DFT results

Au3KS2 in P-3m1 by hybrid DFT (HSE06) -> calculated band gap Eg 2.02 eV
KH4Cl5 in I41md by r2SCAN+rVV10 -> E_form -0.94 eV per atom
GaSiSe in R-3m by hybrid DFT (HSE06) -> calculated minimum direct band gap 1.57 eV
Hg3Br5Cl in Cmc21 by r2SCAN+rVV10 -> volume 30.9 Å3/atom